Simulation summary

| Formula | Functional | Shortest adsorbate-to-substrate C–Mo bond distance [angstrom] | Shortest adsorbate-to-substrate O–Mo bond distance [angstrom] | Length of the longest C-C bond within the adsorbed species [angstrom] | Longest C-O bond length in the adsorbate [angstrom] |
|---|---|---|---|---|---|
| CH3C(O)2CHC(CH2)O on Mo(110) | rev-vdW-DF2 | 2.26 | 2.09 | 1.53 | 1.47 |